* Ag$_3$SiSr (P4/nmm, No. 129): DFT-PBEsol density 6.92 g/cm³, energy above competing phases 34 meV/atom, states at Fermi level 0.47 per eV per atom
* Rh2NiSn (Fm-3m): DFT (r2SCAN) density 11.00 g/cm³, cohesive energy 4.97 eV/atom
* Mo$_4$O$_{15}$Pr$_2$ (P-1, No. 2): DFT (r2SCAN) density 4.59 g/cm³, energy above competing phases 10 meV/atom
* Cs$_2$O$_3$Pb$_2$ (I2$_1$3, No. 199): r2SCAN+rVV10 density 6.63 g/cm³, energy above competing phases -48 meV/atom, cohesive energy 3.76 eV/atom